Simulation summary

At the a learned potential, on a structure that the potential relaxed and DFT didn't level, Ti3P4 [C2/m] shows a V_MLIP (MLIP-relaxed geometry, not DFT-relaxed) of 17.13 Å³/atom, a MLFF formation energy E_form of the MLFF-optimised structure without DFT re-optimisation of -0.793 eV per atom and a MLIP energy above competing phases (MLIP-relaxed structure, no DFT relaxation) of 266 meV/atom. According to a learned potential, on a structure that the potential relaxed and DFT didn't, Na2Si7N10 [Cm] has a V_MLIP (MLIP-relaxed geometry, not DFT-relaxed) of 10.52 Å³/atom, a MLFF formation energy E_form of the MLFF-optimised structure without DFT re-optimisation of -1.031 eV per atom and a MLIP energy above competing phases (MLIP-relaxed structure, no DFT relaxation) of 175 meV/atom.